{"formula": "CaHgBr2", "sg": "R-3m, rhombohedral", "xc": "r²SCAN", "atomic volume [Å³ per atom]": 37}
{"formula": "In3Al2NP4", "sg": "Cm", "case": "Se substituting for P (next to 1 Al and 3 In), 1 in 12", "xc": "HSE06", "calculated largest gap near E_F [eV]": 0.865, "calculated gap between the highest occupied and lowest unoccupied levels [eV]": 0.000}
{"formula": "(11-20)-oriented ordered Sr0.375Ca0.625 surface", "sg": "R-3m, rhombohedral", "case": "8.0-Å-thick slab", "xc": "r²SCAN", "average nearest-neighbor distance ⟨d_NN⟩ [Å]": 3.902, "film thickness t from the outermost nuclear positions [Å]": 6.563, "shortest interatomic contact [Å]": 3.762}
{"formula": "ordered In0.5Al0.5Sb", "sg": "R3m, rhombohedral", "xc": "HSE06@PBE", "calculated direct gap E_g,dir [eV]": 0.967}